Calculated properties

1. vapor-phase conversion of NbCl5 and GeH4 into NbHCl4 and GeH3Cl by exchange of ligands: PBE0-D3(BJ)//ωB97X-D3(BJ) (remark: not checked against measurements) activation enthalpy at 298 K relative to the separated reactants on the singlet surface 79.7 kJ mol⁻¹